Simulation summary

MgZnO2 [Pmc21, #26], cadmium-for-zinc substitution (Cd_Zn), an ordered alloy / DD-RSH-CAM (remark: a charge may not be stable; a further charge may be stable) / most positive stable charge state 1 e
SiO2 on (001)-oriented Si0.75Ge0.25 strained to match the silicon lattice, Ge atom (bonded to 4 Si at 2.41 to 2.70 Å; 2.1 Å from the defect's centre; 6.6 Å into the Si0.75Ge0.25 from the interface) at a Ge vacancy (charge -2; 7.7 Å into the Si0.75Ge0.25 from the interface) in a stack / r2SCAN ΔSCF on HSE06 geometries (remark: atoms' shifts narrowly missed their lab check; one small model of the interface; the alloy is an ordered stand-in) / Ge 2p CLS vs. the mean BE in the defect-free Si0.75Ge0.25 interior -1.01 eV
m-Hf0.5Zr0.5O2 (001) slab in vacuum (P21/c, 6 cation layers), Hf and Zr in alternate planes, 2×1 cell, bare, doped with 2 Dy for Hf and 1 O vacancy per 53 Å² cell, dopants in the outermost cation layer at the face with the lower vacuum level before doping / PBEsol on r2SCAN+rVV10 geometries (remark: not checked against measurements) / doping energy per Dy atom, bixbyite Dy2O3 source and m-HfO2 sink -0.234 eV per Dy / vacuum-level offset relative to its undoped value (high-E_vac face minus low-E_vac face, labelled prior to doping) 0.64 eV
amorphous HfO2 with 6.7 F per nm², intact adsorbed Hf(NMe2)4, coverage 0.84 per nm² / r2SCAN on r2SCAN+rVV10 geometries (remark: one small patch, and a learned potential made the glass; the surface is metastable, as it has a lower form) / change in the vacuum energy level from the adsorbate-free to the adsorbate-covered surface -1.31 eV
HCl-modified Ge(100) (0.8 HCl nm⁻² added to the bare p(2×2) buckled-dimer surface), recoil ejection of GeCl from the surface, kick along the outward normal to the group GeCl as a whole, which has 3 Ge-Ge bonds to the surface and whose Ge lies 2.04 Å below the highest atom, 1.28 nm² cell at 0 K, one trajectory after a recoil of 6.716 eV / r2SCAN molecular dynamics / highest force resisting detachment of GeCl from the surface 3.21 eV/Å / outward normal displacement Δz of GeCl at the force maximum 0.950 Å / polar ejection angle θ of GeCl at the moment of escape 38 degrees / tangential translational energy of the GeCl fragment as it breaks free of the surface 0.29 eV / internal kinetic energy E_kin,int of GeCl on clearing the surface 0.11 eV / slab kinetic energy as GeCl clears the surface 0.44 eV
CH3CHOH* on PF3-precovered Rh(111), 3.0 PF3 nm⁻², 1.01 nm² cell / rev-vdW-DF2 (remark: this method missed its lab check on clean surfaces) / formation energy relative to CH4(g), H2O(g) and H2(g) 1.13 eV / E_ads − E_ads(clean surface), positive if weaker -0.16 eV
amorphous In-Zn-O with In:Zn = 1:1, Zn atom (bonded to 4 O; 3.72 Å from the defect) at an O vacancy (charge +2; the missing O was bonded to 4 In; nearest metals In at 1.7 Å, In at 2.5 Å, In at 2.7 Å, In at 2.7 Å and Zn at 3.5 Å) / DFT-r2SCAN (remark: such values missed their lab check; a learned potential made the glass; the structure isn't a minimum in HSE06) / C_Q(⁶⁷Zn) -28.6 MHz / electric field gradient asymmetry parameter 0.57
amorphous In-Ga-O with In:Ga = 1:1, O atom (bonded to 1 In and 2 Ga; 3.08 Å from the defect) at an O vacancy (charge 0; the missing O was bonded to 2 In and 2 Ga; nearest metals Ga at 1.3 Å, In at 1.9 Å, In at 2.2 Å, Ga at 2.6 Å and Ga at 3.6 Å) / DFT-r2SCAN (remark: such values missed their lab check; a learned potential made the glass) / ¹⁷O NMR quadrupolar coupling parameter C_Q 6.23 MHz / electric field gradient asymmetry parameter 0.28
B1 PbSe, iridium-for-lead substitution (Ir_Pb), in the growth that favours it most, with chemical potentials relative to the elements of 0 eV for Ir and -0.71 eV for Pb / r2SCAN+rVV10 with HSE06 band edges (remark: the defect may not keep this charge in a larger cell; not checked against measurements) / formation energy in the +3 charge state with the Fermi level at the valence band maximum 1.94 eV / formation energy in the +2 charge state with the Fermi level at the valence band maximum 1.76 eV
HfZrO4 [Pc, #7], yttrium–hydrogen defect pair (Y_Zr–H_i), polar orthorhombic phase, Hf and Zr in alternate (001) planes, charge -1, spin 1/2, about C1 symmetry, nucleus: Zr with 7 O at 2.05 to 2.25 Å, 3.53 Å from the atom with the most spin / DFT-HSE06 (remark: hardly checked against measurements for such a metal; this charge is never the stable one; much of the isotropic part may be the PAW potential's error; the isotropic part is numerically unsure by about 3 MHz; the orbital term is left out, and may be large; the isotropic part lacks core polarization) / ⁹¹Zr principal hyperfine coupling constant of smallest magnitude -9.50 MHz / ⁹¹Zr principal hyperfine coupling constant of intermediate magnitude -11.6 MHz / zirconium-91 principal hyperfine coupling (largest in magnitude) -13.4 MHz
amorphous La2Si2O7, one Ne atom, at one cell's bottleneck, in a ring of 3 La, 2 Si and 5 O atoms, centred 1.39 Å from the nearest atom of the undisturbed glass, closest contact Ne to O 2.40 Å, at the transition state / r2SCAN+rVV10 (remark: a learned potential made the glass; bonds of the glass change; the energy may include a settling of the glass; the top is approximate, as no saddle converged) / atoms-in-molecules (AIM) charge on neon -0.04 e / largest atomic displacement u_max (glass atoms only) 1.33 Å / glass strain energy 1.13 eV
diffusion of H along the (10-12)[1-210] symmetric tilt GB in hcp Ru / DFT-PBEsol (remark: the same calculation in r2SCAN missed its lab check) / E_m(H_i) along [1-210] 0.33 eV / E_m(H_i) along [10-1-1] 0.84 eV
amorphous Ti35Al15N50 with one Ti atom replaced by In, mean over sites / PBEsol on r2SCAN geometries (remark: not checked against measurements; a learned potential made the glass) / substitutional energy with respect to bulk indium and bulk titanium 3.74 eV
H-covered diamond(111), neutral P atom on C's site, 0.88 nm² cell / HSE06-D3(BJ)//r2SCAN+rVV10 (remark: a carrier lies partly on the slab's underside; its k-points omit Γ, so the gap may be too wide) / computed gap of the thin slab including surface states, with P in the top atomic layer 2.33 eV / E_HOMO of the slab with P in the top atomic layer, referenced to the vacuum level -3.32 eV / lowest unoccupied state of the slab with P in the first atomic layer, relative to E_vac -0.98 eV / computed gap of the thin slab with its surface states (with P in the top atomic layer, without that site's H) 3.46 eV / highest occupied level of the slab (with P in the top atomic layer, without that site's H, relative to vacuum) -4.39 eV / lowest unoccupied level of the slab (with P in the top atomic layer, without that site's H, relative to vacuum) -0.92 eV
Hf-O bond scission in Hf(OSiH3)2(OH)-OSiH3 (Hf silicate cluster model) by aqueous HF in the presence of H3O⁺, 3 further explicit waters, etchant at 1 mol/L, its parts already together, a path on which the metal first binds the new group / ωB97M-V/SMD//B3LYP-D4 (remark: this method missed its lab check; the metal has fewer neighbors than in many solids, so may react far more easily than its film; the metal may hold too few waters; ωB97M-V's barriers on metals are below measured ones; forms with a further bridge, which can be much lower, were left out) / gas-phase electronic energy component of the Gibbs free energy of activation at 25 °C 22.0 kJ/mol / continuum solvation term of the activation Gibbs energy ΔG‡ at 25 °C -3.8 kJ/mol / zero-point component ΔE_ZPE of the Gibbs activation energy at 25 °C 4.3 kJ/mol / thermal enthalpy term in the activation free energy at 25 °C -2.9 kJ/mol / −TΔS‡ at 25 °C 9.5 kJ/mol
Rh(CH2CHCH2)(CO)2 + SiCl(CH3)3 → RhCl(CO)2 + Si(CH2CHCH2)(CH3)3 (gas-phase ligand exchange) / transition-state theory with Eckart tunneling on PW6B95-D3(BJ)//ωB97X-D3(BJ) (remark: not checked against measurements) / log10 of the high-pressure-limit rate constant (cm³ molecule⁻¹ s⁻¹) at 100 °C -32.3 / log10 of the high-pressure-limit rate constant (cm³ molecule⁻¹ s⁻¹) at 200 °C -28.9 / log10 of the high-pressure-limit rate constant (cm³ molecule⁻¹ s⁻¹) at 300 °C -26.7 / log10 of the high-pressure-limit rate constant (cm³ molecule⁻¹ s⁻¹) at 400 °C -25.1
RuTi [Pm-3m], Mn migration by the vacancy mechanism, on Ru's site, paired with a vacancy of Ru, rich limits set by the pure elements or spontaneous vacancies, ignoring other compounds / DFT-r2SCAN (remark: this method missed its lab check; an upper bound; diffusion in real samples may be far faster) / Q with thermal equilibrium vacancies (Ru-rich limit) 7.15 eV / Q with thermal equilibrium vacancies (Ti-rich limit) 5.45 eV
0.5 ML O(3-fold hollow)/Mo(110)-(2×1), C atom (in C8H21N2Si; bonded to N and 3 C; one of 2 alike) of reacted SiH2(NHtBu)2 (split into C8H21N2Si (on O) and H (on Mo)), coverage 0.55 per nm² / r2SCAN ΔSCF on r2SCAN+rVV10 geometries (remark: not checked against measurements; other products may be lower) / core-level C 1s binding-energy shift (relative to C bonded to N and 3 C in gaseous SiH2(NHtBu)2, after adding the adsorbate-free surface's work function) 0.02 eV / initial-state part of the C 1s shift (relative to C bonded to N and 3 C in gaseous SiH2(NHtBu)2, after adding the adsorbate-free surface's work function) 1.27 eV / final-state (screening) part of the C 1s shift (relative to C bonded to N and 3 C in gaseous SiH2(NHtBu)2, after adding the adsorbate-free surface's work function) -1.25 eV
a-InGaZnO4 terminated by OH at an areal density of 6.9 nm⁻², band of the O-H stretch of OH bonded to Ga (one mode per cell) at the reacting site before the step O-SiH2(NEt2)* + H2O → O-SiH2(OH)* + HNEt2 (earlier: SiH2(NEt2)2 binds at O-H and loses NEt2 as HNEt2), 1.2 nm² cell / rev-vdW-DF2 (remark: not checked against measurements; one small patch, and a learned potential made the glass) / IR intensity per cell with the field normal to the surface 1.8 km/mol
H(ads) on NbSi2(10-12) (Si termination, F precoverage 16.3 nm⁻²), 1.53 nm² cell / rev-vdW-DF2 (remark: the surface itself rearranges; an adsorbed state may be short-lived; the layer has a lower arrangement that the search missed; may include a further rebuilding of the surface) / nearest surface Nb distance from adsorbate H 1.89 Å
SiO2 (amorphous, 4.1 surface OH per nm²), O atom (in C3H9OSi; bonded to C and Si; accepting an H bond from O) of the adsorbed product of the step O-H* + SiHMe(OEt)2 → O-SiHMe(OEt)* + EtOH, coverage 0.69 per nm² / r2SCAN ΔSCF on r2SCAN+rVV10 geometries (remark: not checked against measurements; one small patch, and a learned potential made the glass; the surface is metastable, as it has a lower form; the product may have lower forms) / core-level O 1s binding-energy shift (relative to O bonded to C and Si in gaseous SiHMe(OEt)2) 0.48 eV / initial-state part of the O 1s shift (relative to O bonded to C and Si in gaseous SiHMe(OEt)2) 1.22 eV / final-state (screening) part of the O 1s shift (relative to O bonded to C and Si in gaseous SiHMe(OEt)2) -0.74 eV
alpha-Al2O3, tantalum interstitial defect (Ta_i), charge -1, spin 1, about C1 symmetry, nucleus: Al with 3 O at 1.78 to 1.90 Å, 2.61 Å from the atom with the most spin / DFT-HSE06 (remark: this charge is never the stable one; the ground state is unsure; the isotropic part lacks core polarization) / aluminum-27 A-tensor principal value closest to zero 37.3 MHz / intermediate-magnitude principal value of the ²⁷Al hyperfine tensor 41.3 MHz / largest-magnitude principal value of the ²⁷Al hyperfine tensor 58.8 MHz
amorphous Ga-Zn-O with Ga:Zn = 1:1, Ga atom (bonded to 4 O; 3.87 Å from the defect) at an O vacancy holding one H (charge +1; as H on metal; the missing O was bonded to 1 Ga and 2 Zn; nearest metals Zn at 1.6 Å, Zn at 1.9 Å, Ga at 2.8 Å, Ga at 3.2 Å and Ga at 3.4 Å) / DFT-r2SCAN (remark: such values missed their lab check; a learned potential made the glass; includes a lasting rearrangement of the glass) / ⁷¹Ga quadrupolar coupling constant C_Q 12.5 MHz / electric field gradient asymmetry parameter 0.76
amorphous Ga-Zn-O with Ga:Zn = 5:1, Zn atom (bonded to 5 O at 1.95 to 2.49 Å), defect-free, quenched sample 8 / DFT-r2SCAN (remark: such values missed their lab check; a learned potential made the glass; the sign means little, as η is near 1) / C_Q(⁶⁷Zn) 17.4 MHz / electric field gradient asymmetry parameter 0.95